Calculated properties

EAM (force field) gives rhombohedral Al1 Co1 Ni2 [R-3m] (remark: doubtful: it relaxed to a cell whose proportions differ from the given one's by over 8%) a C44 of 30.60 GPa, an isotropic Poisson ratio (VRH) of 0.331, a v_L (polycrystal) of 4.890 km/s, a transverse elastic wave velocity in the polycrystal of 2.459 km/s and a Θ_D (elastic) of 357.4 K.
LDA gives alpha-cristobalite SiO2 [P41212] a directional harmonic mean hole mass ⟨1/m_h*⟩⁻¹ of 1.716 m_0.